Within GGA-PBEsol, NaK2F3 (space group I4/mmm) is found to have an elastic constant C33 of 74.13 GPa, an elastic constant C44 of 15.60 GPa, a Poisson's ratio (Hill average) of 0.261, a longitudinal speed of sound in a polycrystal of 4.864 km/s, a transverse speed of sound in a polycrystal of 2.767 km/s and an elastic Debye temperature of 357.1 K. Within vdW-DF-cx, ZnCN<sub>2</sub> (zinc carbodiimide) (space group R-3m) is found to have an elastic constant C33 of 405.3 GPa, an elastic constant C44 of 4.60 GPa and a Poisson's ratio (Hill average) of 0.399. Within HSE, V2TiSiC4 (space group P3m1) is found to have an elastic constant C33 of 347.7 GPa, an elastic constant C44 of 64.35 GPa, a Poisson's ratio (Hill average) of 0.322, a longitudinal speed of sound in a polycrystal of 8.887 km/s, a transverse speed of sound in a polycrystal of 4.551 km/s and an elastic Debye temperature of 675.5 K. Within GGA-PBEsol, KBaSb (space group P6<sub>3</sub>/mmc) is found to have an elastic constant C33 of 48.23 GPa, an elastic constant C44 of 16.38 GPa, a Poisson's ratio (Hill average) of 0.257, a longitudinal speed of sound in a polycrystal of 3.167 km/s, a transverse speed of sound in a polycrystal of 1.810 km/s and an elastic Debye temperature of 179.1 K. Pt<sub>2</sub>CdAl (space group P4/mmm) was studied in GGA-PBEsol, where its elastic constant C33 equals 227.1 GPa, its elastic constant C44 equals 60.10 GPa, its Drude plasma energy (mean over directions) equals 6.666 eV, its Drude plasma energy (in the basal plane) equals 6.004 eV, its Drude plasma energy (along c) equals 7.822 eV and its resistivity times mean free path, ρλ (mean over directions) equals 12.61 10⁻¹⁶ Ω m². KCuF2 (space group R-3m) was studied in GGA-PBEsol, where its elastic constant C33 equals 73.31 GPa, its elastic constant C44 equals 4.50 GPa, its Poisson's ratio (Hill average) equals 0.401, its longitudinal speed of sound in a polycrystal equals 3.200 km/s, its transverse speed of sound in a polycrystal equals 1.300 km/s and its elastic Debye temperature equals 161.0 K. Within GGA-PBEsol, YCuGe (space group P6<sub>3</sub>mc) is found to have an elastic constant C33 of 93.67 GPa, an elastic constant C44 of 76.12 GPa, a Poisson's ratio (Hill average) of 0.241, a longitudinal speed of sound in a polycrystal of 5.064 km/s, a transverse speed of sound in a polycrystal of 2.958 km/s and an elastic Debye temperature of 370.5 K. Within GGA-PBEsol, RhAl (rhodium aluminide) (space group R-3m) is found to have an elastic constant C33 of 373.7 GPa, an elastic constant C44 of 107.6 GPa, a Poisson's ratio (Hill average) of 0.276, a longitudinal speed of sound in a polycrystal of 6.652 km/s, a transverse speed of sound in a polycrystal of 3.700 km/s and an elastic Debye temperature of 520.0 K. Within GGA-PBEsol, BaLuO<sub>2</sub>Cl (space group P4mm) is found to have an elastic constant C33 of 48.04 GPa, an elastic constant C44 of 14.11 GPa, a Poisson's ratio (Hill average) of 0.315, a longitudinal speed of sound in a polycrystal of 3.750 km/s, a transverse speed of sound in a polycrystal of 1.949 km/s and an elastic Debye temperature of 232.8 K. Within GGA-PBEsol, MgYIr2Ge2 (space group P-3m1) is found to have an elastic constant C33 of 169.5 GPa, an elastic constant C44 of 56.46 GPa, a Poisson's ratio (Hill average) of 0.306, a longitudinal speed of sound in a polycrystal of 4.414 km/s, a transverse speed of sound in a polycrystal of 2.332 km/s and an elastic Debye temperature of 300.9 K. Zr<sub>2</sub>WMo<sub>3</sub> (space group R-3m) was studied in GGA-PBEsol, where its elastic constant C33 equals 318.0 GPa, its elastic constant C44 equals 67.39 GPa, its Drude plasma energy (mean over directions) equals 5.061 eV, its Drude plasma energy (in the basal plane) equals 5.126 eV, its Drude plasma energy (along c) equals 4.928 eV and its resistivity times mean free path, ρλ (mean over directions) equals 11.74 10⁻¹⁶ Ω m². Pt<sub>2</sub>ZnGa<sub>2</sub> (space group P-3m1) was studied in HSE, where its elastic constant C33 equals 268.1 GPa, its elastic constant C44 equals 47.71 GPa, its Poisson's ratio (Hill average) equals 0.349, its longitudinal speed of sound in a polycrystal equals 4.221 km/s, its transverse speed of sound in a polycrystal equals 2.035 km/s and its elastic Debye temperature equals 268.6 K. PtSO<sub>4</sub> (platinum(II) sulfate) (space group I-4) was studied in GGA-PBEsol, where its elastic constant C33 equals 65.52 GPa, its elastic constant C44 equals 24.06 GPa, its Poisson's ratio (Hill average) equals 0.214, its longitudinal speed of sound in a polycrystal equals 4.351 km/s, its transverse speed of sound in a polycrystal equals 2.623 km/s and its elastic Debye temperature equals 375.5 K. Mg2Rh (space group I4/mcm) was studied in GGA-PBEsol, where its elastic constant C33 equals 133.4 GPa, its elastic constant C44 equals 32.17 GPa, its Drude plasma energy (mean over directions) equals 5.718 eV, its Drude plasma energy (in the basal plane) equals 6.169 eV, its Drude plasma energy (along c) equals 4.690 eV and its resistivity times mean free path, ρλ (mean over directions) equals 11.75 10⁻¹⁶ Ω m². Within HISS, Ba<sub>3</sub>Mg<sub>3</sub>AsN<sub>2</sub>H<sub>3</sub> (space group R3) is found to have an elastic constant C33 of 49.12 GPa, an elastic constant C44 of 36.87 GPa, a Poisson's ratio (Hill average) of 0.236, a longitudinal speed of sound in a polycrystal of 4.382 km/s, a transverse speed of sound in a polycrystal of 2.575 km/s and an elastic Debye temperature of 319.9 K. Within GGA-PBEsol, HfSi<sub>6</sub>C<sub>2</sub>Ge<sub>5</sub> (space group R3m) is found to have an elastic constant C33 of 187.6 GPa, an elastic constant C44 of 31.29 GPa, a Poisson's ratio (Hill average) of 0.314, a longitudinal speed of sound in a polycrystal of 5.659 km/s, a transverse speed of sound in a polycrystal of 2.945 km/s and an elastic Debye temperature of 370.2 K. Within GGA-PBEsol, Rb<sub>3</sub>WO<sub>3</sub>F<sub>3</sub> (space group R3) is found to have an elastic constant C33 of 34.51 GPa, an elastic constant C44 of 16.68 GPa, a Poisson's ratio (Hill average) of 0.326, a longitudinal speed of sound in a polycrystal of 3.215 km/s, a transverse speed of sound in a polycrystal of 1.633 km/s and an elastic Debye temperature of 204.6 K. Within GGA-PBEsol, Mg<sub>2</sub>ScCu (space group I4/mmm) is found to have an elastic constant C33 of 69.14 GPa, an elastic constant C44 of 45.70 GPa, a Poisson's ratio (Hill average) of 0.272, a longitudinal speed of sound in a polycrystal of 5.372 km/s, a transverse speed of sound in a polycrystal of 3.005 km/s and an elastic Debye temperature of 372.3 K. ZnLaSn (space group P4/nmm) was studied in GGA-PBEsol, where its elastic constant C33 equals 114.5 GPa, its elastic constant C44 equals 23.29 GPa, its Drude plasma energy (mean over directions) equals 3.543 eV, its Drude plasma energy (in the basal plane) equals 3.903 eV, its Drude plasma energy (along c) equals 2.684 eV and its resistivity times mean free path, ρλ (mean over directions) equals 19.81 10⁻¹⁶ Ω m². Within GGA-PBEsol, LuCuO2 (space group R-3m) is found to have an elastic constant C33 of 319.1 GPa, an elastic constant C44 of 13.89 GPa and a Poisson's ratio (Hill average) of 0.373. Within GGA-PBEsol, Si5C4Ge (space group I-4) is found to have an elastic constant C33 of 316.8 GPa, an elastic constant C44 of 180.0 GPa, a Poisson's ratio (Hill average) of 0.185, a Vickers hardness (empirical estimate) of 21.25 GPa, a longitudinal speed of sound in a polycrystal of 10.03 km/s and a transverse speed of sound in a polycrystal of 6.238 km/s. CaSc<sub>2</sub>Pd<sub>3</sub> (space group P4/mmm) was studied in GGA-PBEsol, where its elastic constant C33 equals 132.3 GPa, its elastic constant C44 equals 34.96 GPa, its Poisson's ratio (Hill average) equals 0.348, its longitudinal speed of sound in a polycrystal equals 4.431 km/s, its transverse speed of sound in a polycrystal equals 2.138 km/s and its elastic Debye temperature equals 269.8 K. CdZnIn<sub>4</sub>O<sub>8</sub> (space group R3m) was studied in GGA-PBEsol, where its elastic constant C33 equals 204.7 GPa, its elastic constant C44 equals 36.00 GPa, its Poisson's ratio (Hill average) equals 0.364, its longitudinal speed of sound in a polycrystal equals 5.465 km/s, its transverse speed of sound in a polycrystal equals 2.530 km/s and its elastic Debye temperature equals 358.7 K. Within HSE, Sc<sub>2</sub>Co<sub>3</sub>Ir (space group R-3m) is found to have an elastic constant C33 of 298.7 GPa, an elastic constant C44 of 72.03 GPa, a Poisson's ratio (Hill average) of 0.334, a longitudinal speed of sound in a polycrystal of 5.586 km/s, a transverse speed of sound in a polycrystal of 2.787 km/s and an elastic Debye temperature of 388.6 K.